Simulation summary

crystal  space group  theory  volume [Å³/atom]
BaInP  Pnma  r2SCAN  30.4